| Formula | Case | Functional | Remark | Result |
|---|---|---|---|---|
| amorphous mixed oxide of indium, gallium and zinc in the atomic proportions 3:1:1 | H atom (of a hydroxyl; nearest O at 0.978 and 2.08 Å; its O has In at 2.12 Å (which has 6 O), In at 2.25 Å (5 O), In at 2.61 Å (6 O); H at 1.77 Å) at an O vacancy holding two H (charge +2; as one H on metal and a hydroxyl; the missing O was bonded to 1 In and 2 Ga; nearest metals Ga at 1.9 Å, Ga at 2.2 Å, In at 2.8 Å, In at 3.4 Å and In at 3.5 Å) | r2SCAN | such values missed their lab check, which had only other elements; a learned potential made the glass | NQCC C_Q for ²H 0.259 MHz; EFG asymmetry parameter η 0.01 |
| scandium-doped HfO2 in the polar Pca2_1 phase, Sc on 6.25% of cation sites with compensating V_O on 1.56% of O sites | (001) layer, -2% biaxial strain, one quasi-random Hf30Sc2O63 structure, lowest polarization-inversion path found with no constraint on the path, 32 formula units | LDA | not checked against measurements; the path passes a structure below both polar states | ferroelectric switching barrier 30.6 meV per formula unit |
| the aqueous oxidation of the Si-Ge bond of SiH2(OH)-GeH3 (a cluster model of SiGe) by H2O2 with HCl | 3 further explicit waters, etchant at 1 mol/L, its parts already together, multistep oxidation | ωB97M-V/SMD//B3LYP-D4 | this method missed its lab check | ΔG(separated reactants → reactant complex) at 25 °C 19.6 kJ/mol; Gibbs energy change at 25 °C on going from the separated reactants to transition state 1 (Si-O formation accompanied by 2 H transfers) 46.0 kJ/mol; ΔG(INT) vs. separated reactants (adduct, 25 °C) 35.3 kJ/mol; ΔG_rel(TS2) vs. separated reactants, Ge-O making, Si-Ge and O-O breaking, 2 H transfers, 25 °C 85.7 kJ/mol; free energy of the product complex with respect to the isolated reactants at 25 °C -453.7 kJ/mol |
| magnesium-doped Hf0.5Zr0.5O2, antipolar orthorhombic phase (Pbca), 6.25% of cation sites doped, 3.12% of oxygen sites vacant as compensation | lattice-matched to the polar phase's (111) plane under -2% biaxial strain, own minimum-energy orientation, cation disorder from a single Hf15Zr15Mg2O62 SQS | r2SCAN+rVV10 | not checked against measurements | energy relative to the polar orthorhombic Pca2_1 film -17.1 meV per formula unit |